PBEsol gives LiCu2F5 in No. 63 (uniaxially strained by +1.2% along [001]) a d_max from F to its first coordination shell of 2.123 Å and an average strain perpendicular to the loading direction of -0.291 %.